compound & space group & functional & volume [Å³/atom] \\
\hline
TiTa₂C₂ (titanium tantalum carbide) & R-3m, #166 & r2SCAN & 12 \\
Pd₃Sb (palladium antimonide) & P6₃/m, #176 & r2SCAN & 16 \\
Y₃Si₂C₂ & Cmmm, #65 & PBE & 19 \\
TiAlCdGdO₆ & P2₁, #4 & r²SCAN+U & 11 \\